Computed values

r²SCAN gives cubic gallium antimonide (GaSb) [F-43m] ([211] tensile deformation with full transverse and shear relaxation) a transverse strain along [01-1] at 15% tensile strain of -2.6 %, a transverse strain along [01-1] at 17.5% tensile strain of -2.8 %, a transverse strain along [01-1] at 19.1% tensile strain of -2.9 %, a transverse strain along [01-1] at 20% tensile strain of -2.9 %, a transverse strain along [01-1] at 21.2% tensile strain of -3.0 % and a transverse strain along [01-1] at 22.5% tensile strain of -2.9 %.

PBEsol ΔSCF on r2SCAN+rVV10 geometries gives a C atom (bonded to 3 H and C; 2.7 Å above the adsorbate-free surface's top heavy atom) of intact adsorbed AlEt3 on bare Co(0001) (coverage 1.19 per nm²) (remark: its lab check passed, but had no case like this; partly dissociated, with a bond stretched by over 18%; at best metastable, as a reacted form is lower) a C 1s core-level binding energy relative to EF (calibrated against one experimental peak) of 284.30 eV.

HSE gives a C-on-Si antisite defect neighboring a vanadium-for-Si substitution in 4H-silicon carbide (4H polytype, charge 0, spin 1/2, on the quasi-cubic site of Si and the quasi-cubic site of Si, about C1 symmetry, nucleus: C with 1 C at 1.62 Å, 2 Si at 1.93 to 1.94 Å and 1 V at 1.99 Å, 1.99 Å from the atom with the most spin) a smallest-magnitude principal value of the ¹³C hyperfine tensor of -19.6 MHz, a ¹³C hyperfine tensor eigenvalue with the second-largest absolute value of -22.3 MHz, a ¹³C hyperfine tensor eigenvalue with the largest absolute value of -25.5 MHz and a part of the ¹³C hyperfine constant a_iso due to core-electron spin polarization of 5.81 MHz.

r²SCAN predicts that the Ge-Si pair (Ge_Y–Si_Y) in cubic yttrium oxide (charge +2, C1 symmetry, local vibrational mode: the 3rd highest of 4 found about its light atoms) (remark: its lab check passed, but had no case like this) has a Δω_harm (²⁸Si→³⁰Si at defect Si) of -10.6 1/cm and a change in harmonic vibrational frequency on ¹⁸O labelling of one ¹⁶O lying 1.69 Å from the Si of the defect of -15.9 1/cm.

HSE06 on r2SCAN+rVV10 geometries gives Mg/Zr co-doped zinc-blende AlN (12.5% Mg and 12.5% Zr, as fractions of cation sites) (relaxed lattice parameters and positions (zero stress), one Al36Mg6Zr6N48 SQS, no configurational averaging) (remark: not checked against measurements) a relative energy (wurtzite phase = 0) of 42.1 meV per formula unit.

r2SCAN+rVV10//rev-vdW-DF2 predicts that the reaction AlH(CH3)2* → Al(CH3)2* + H* on Al-terminated RuAl(100) precovered with 1.9 PF3 per nm² (supercell area of 1.07 nm²) (remark: this method puts whole depositions too far uphill; it may split as it lands) has a reaction energy E_rxn, non-interacting separate adsorbates of 0.34 eV.

r2SCAN-D4/SMD//B3LYP-D4 with no outer waters predicts that the aqueous equilibrium [TaO(OH)4(H2O)]⁻ + C4H6O5 ⇌ [Ta(C4H3O5)(OH)3]⁻ + 3 H2O (ligand, in any protonation state: L-malate) (remark: not checked against measurements, and ωB97M-V/SMD's mean absolute error on binding constants is 9.3 log units) has a log K at 25 °C of 18.1.

rev-vdW-DF2 gives the decomposition of SiH3CH3* to SiH2CH3* + H* over silicon-terminated Mo3Si(110) with preadsorbed carbon (11.1 atoms/nm²) (supercell area of 1.35 nm²) (remark: this method missed its lab check on clean surfaces' barriers; the layer has a lower arrangement that the search missed; the surface itself rearranges; counts from the reactant's rearranged layer; may include a further rebuilding of the surface; any barrier to entering the layer is left out) a TS energy vs. gas-phase reactant of 0.09 eV.

r²SCAN gives Br_i diffusion in orthorhombic rhodium silicide (RhSi) [Pnma] (equilibrium configuration Br replacing Si (host Si ejected), highest transition state on the [010] path, 2 Rh and 3 Si nearest neighbours, Si sublattice displaced off ideal sites) a shortest Br-Rh interatomic distance of 2.25 Å, a shortest Br-Si interatomic distance of 2.54 Å, a d(Br–V_Si) with the vacancy at the nearest ideal Si site of 1.57 Å and a site-to-site distance d for the Br jump of 2.66 Å.

PBEsol + defect scattering theory gives the rearranged defect that began as O on Al's site in LiAl [Fd-3m] (remark: not checked against measurements; may not be converged with the cell's size; a host atom left its site as it relaxed; probably only metastable against splitting into two defects) a Δρ0/c in the dilute limit of 96.9 μΩ cm per at.%.

rev-vdW-DF2 predicts that 1L-SnSe2 on polar 1L-In2Te3 (α-In2Se3 type) (2×2 on √3×√3 R30°, polar layer lattice-matched by strain and polarized away from SnSe2, contact on its octahedral side) (remark: not checked against measurements) has an E_CBM(SnSe2) − E_CBM(polar layer) of -0.114 eV and a vacuum-aligned CBM of SnSe2 (vacuum reference below the polar layer) of -4.559 eV.

PBEsol ΔSCF on r2SCAN+rVV10 geometries predicts that a C atom (bonded to 3 H and N; C-N 1.44 Å; one of 4 alike) of intact adsorbed Sn(NMe2)4 on adsorbate-free W (110) facet (θ = 0.88 nm⁻²) (remark: its lab check passed, but had no case like this; at best metastable, as a reacted form is lower) has a C 1s core-level binding energy relative to EF (calibrated against one experimental peak) of 285.03 eV.